Crystal; System; Functional; Remark; Gibbs energy of the first transition state relative to the separated reactants (Si-O forms and H transfer, 25 °C) [kJ/mol]
oxidation by aqueous H2O2 of the Si–Si bond in silicon modeled as a Si(SiH3)(OH)2–SiH3 cluster; microsolvated by 3 additional H2O, c(etchant) = 1 mol/L, oxidation in multiple steps; LC-ωPBE-D3(BJ)/SMD//B3LYP-D4; "this method missed its lab check; in ωB97M-V/SMD it lies below a neighboring minimum, so is no barrier from that side"; 69.8